First-principles data

DFT (r2SCAN) run on amorphous InGaZnO4 generated with a cooling rate of 3 K/ps, O atom (bonded to 1 In, 1 Ga and 2 Zn; 3.43 Å from the defect) at interstitial H (charge -1; as a hydroxyl; nearest metals Ga at 2.5 Å, Zn at 2.5 Å, In at 2.6 Å, In at 2.6 Å and Zn at 3.3 Å) (remark: such values missed their lab check; a learned potential made the glass; it may ionize in a larger cell; metals trap two of the electrons, and in HSE06 such forms are almost never as stable as charge +1) finished: C_Q (e²qQ/h) of ¹⁷O = -3.11 MHz, quadrupole asymmetry parameter η = 0.69